Calculated properties

Formula, Space group, Method, Hill-averaged shear modulus GH [GPa], Aggregate Young's modulus Y (VRH) [GPa], Poisson's ratio νH in the Hill approximation, Longitudinal sound speed in the polycrystalline material [km s⁻¹], Polycrystalline transverse sound velocity [km s⁻¹], Debye temperature from elastic constants [K]
monoclinic W2V2Si3Ge, Pm, PET-OMAD-S (machine-learned potential), 76.22, 202.0, 0.325, 5.642, 2.873, 396.9